formula & case & method & remark & result \\
\hline
clean W(110) & reaction Hf(NMe2)4 → Hf(NMe2)3* + NMe2* (Hf(NMe2)4 = tetrakis(dimethylamido)hafnium) at a full inhibitor layer of chlorotrimethylsilane (bound by SiMe3Cl → SiC3H9* + Cl*; 2.0 per nm²), surface cell area 1.48 nm², p = 10 Pa & transition-state theory on rev-vdW-DF2//r2SCAN+rVV10 & not checked against measurements; from a constrained structure, not a true saddle; the inhibitors move aside, over an unknown barrier; the top may be a constrained point on the way into the layer; with estimated vibrations & common logarithm of the forward reaction rate coefficient (per second, from the adsorbed state) at 250 °C -0.8 \\
amorphous SiO2 with 4.1 OH per nm² & tris(tert-butoxy)(hydroxy)silane adsorbed on a full inhibitor layer of (dimethylamino)trimethylsilane (bound by SiMe3(NMe2) + H* → SiC3H9* + C2H7N; 2.8 per nm²), less one molecule per cell,, 1.45 nm² cell & r2SCAN+rVV10 & not checked against measurements; one patch of a glass that a learned potential made; the slab has a lower form & adsorption energy for molecular (undissociated) adsorption, negative if favourable -0.93 eV \\
a-HfO₂ surface covered with fluorine at 6.7 atoms/nm² & reaction F* + Hf(NMe2)4 → NMe2* + HfF(NMe2)3 (Hf(NMe2)4 = tetrakis(dimethylamido)hafnium), surface cell area 1.19 nm², p = 10 Pa & transition-state theory on r2SCAN+rVV10 & this method missed its lab check on sticking probabilities; crowded by its periodic images; one patch of a glass that a learned potential made; the product can fall back, so it assumes a further step that takes 1 s; the slab has a lower form & log10 of the net turnover frequency in s⁻¹ at 150 °C, neglecting competing reactions -3.5; log10 of the net turnover frequency in s⁻¹ at 250 °C, neglecting competing reactions -1.8; log10 of the net turnover frequency in s⁻¹ at 350 °C, neglecting competing reactions 2.0; log10 of the net turnover frequency in s⁻¹ at 450 °C, neglecting competing reactions 3.9 \\
bare TiN(100) surface & reaction Ru(cymene)(chd) → Ru(cymene)* + chd* (Ru(cymene)(chd) = (1,3-cyclohexadiene)(p-cymene)ruthenium) at a full inhibitor layer of bis(dimethylamino)dimethylsilane (bound by SiMe2(NMe2)2 → SiC4H12N* + C2H6N*; 1.1 per nm²), slab cell with a surface area of 1.78 nm² & r2SCAN+rVV10 & an unconfirmed saddle; other bonds change too & transition-state Ru···C separation, minimum of 4 reacting pairs 2.16 angstrom; rTS(Ru–C), longest of 4 reacting contacts 2.63 angstrom; reacting Ru-Ti distance at the transition state 2.57 angstrom; reacting C-Ti distance at the transition state 3.16 angstrom \\
clean Ru(0001) & H2O adsorbed on a full inhibitor layer of CF3COOH (bound by CF3COOH → C2O2F3* + ½ H2; 6.3 per nm²), surface cell area 1.57 nm², p = 10 Pa & transition-state theory on r2SCAN+rVV10 & this method missed its lab check on layers' densities and losses & log10 of the equilibrium fractional coverage by the intact molecule at 250 °C, ignoring reactions -0.8 \\
clean Cu(111) & reaction Hf(MeCp)2Me2 → Hf(MeCp)2Me* + Me* (Hf(MeCp)2Me2 = dimethylbis(methylcyclopentadienyl)hafnium) at a full inhibitor layer of aniline (bound by aniline → C6H6N* + ½ H2; 5.4 per nm²), slab cell with a surface area of 1.48 nm² & r2SCAN+rVV10 & not checked against measurements; a higher saddle may lie on the way; a surface atom is drawn up, over an unknown barrier; from a constrained structure, not a true saddle & energy of the transition state with respect to the separated reactants 2.68 eV; activation barrier relative to the adsorbed state 3.20 eV; transition-state destabilization by the inhibitor (positive if raised), inhibited minus uninhibited surface at their respective best sites 3.16 eV \\
amorphous Al₂O₃ surface bearing 7.2 OH groups per nm² & reaction O-H* + WOCl4 → O-WOCl3* + HCl at a full inhibitor layer of (dimethylamino)trimethylsilane (bound by SiMe3(NMe2) + H* → SiC3H9* + C2H7N; 2.7 per nm²), slab cell with a surface area of 1.11 nm² & optB88-vdW//r2SCAN+rVV10 & not checked against measurements; one patch of a glass that a learned potential made; the slab has a lower form & energy of the transition state with respect to the separated reactants 0.41 eV; activation barrier relative to the adsorbed state 1.29 eV; transition-state destabilization by the inhibitor (positive if raised), inhibited minus uninhibited surface at their respective best sites 1.71 eV; E(adsorbed products) − E(separated reactants) 0.15 eV; reaction energy to the fully separated products, referenced to the separated reactants 0.18 eV \\
bare Pt(111) & tricarbonyl(trimethylenemethane)ruthenium adsorbed on a full inhibitor layer of acetic acid (bound by AcOH → C2H3O2* + ½ H2; 7.2 per nm²), 1.67 nm² cell, gas at 10 Pa & transition-state theory on r2SCAN+rVV10 & not checked against measurements; with estimated vibrations & log10 of the equilibrium fractional coverage by the intact molecule at 250 °C, ignoring reactions -10.9 \\